Calculated properties

According to a mean-field microkinetic model on RPBE//rev-vdW-DF2 (worse than guessing on published processes), thermal (plasma-free) ALD of Rh on Rh(111), Rh(CH2CHCH2)(CO)2 + O2 chemistry (doses: 10 Pa for 2 s then 100 Pa for 10 s, with 5 s purges) (remark: this model missed its lab check; the model has no sink for the precursor's carbon, so any that stays limits growth; no growth of Rh, with solid C favoured; that may be false, as this functional puts deposition too far uphill) has a net areal density of Rh atoms added per cycle at 100 °C of 0.00 atoms/nm².